DFT results

compound  system  theory  remark  Hf-O bond length (min) [Å]  longest Hf–O bond length [Å]  bond length between surface Hf and adsorbate Cl [Å]
bare monoclinic HfO2(-111)  surface Hf atom (bonded to 6 O, and to Cl of the adsorbate; 1.3 Å below the adsorbate-free surface's top heavy atom; one of 3 alike) beside the adsorbed product of the step SiCl4 → SiCl3* + Cl*, coverage 0.76 per nm²  r²SCAN+rVV10  the product may have lower forms  2.05  2.19  2.55